Simulation summary

At the DFT (r2SCAN) level, interstitial I diffusion in TiSi₂ (space group Fddd) (in its equilibrium configuration I kicks out a host Si and occupies its site, at the rate-limiting transition state for 3D diffusion, I coordinated by 4 Si and 5 Ti, host Si displaced off-lattice) shows a vibrational energy ħω of I in the fixed host (lowest of three modes) of 17 meV, a vibrational energy ħω of I in the fixed host (middle of three modes) of 19 meV and a vibrational energy ħω of I in the fixed host (highest of three modes) of 25 meV.

According to DFT (r2SCAN), the Iᵢ defect in Ni₂Al₃ (space group P-3m1) (lowest-energy site, I kicks out Al and occupies its site, I coordinated by 6 Ni and 6 Al, host Al displaced off-lattice) has a vibrational energy ħω of I in the fixed host (lowest of three modes) of 12 meV, a vibrational energy ħω of I in the fixed host (middle of three modes) of 21 meV and a vibrational energy ħω of I in the fixed host (highest of three modes) of 23 meV.